Calculated properties

BiSbS$_{3}$, atomically thin sheet, two layers, parallel, S over Bi | PET-MAD-S 1.6+D3(BJ) (machine-learned potential) | binding energy per unit area between the two layers: 0.334 J/m²
orthorhombic CsKNa$_{2}$Au$_{4}$ (Pmmm), 1 + 1 superlattice | PBE | enthalpy of formation: -0.2 eV/atom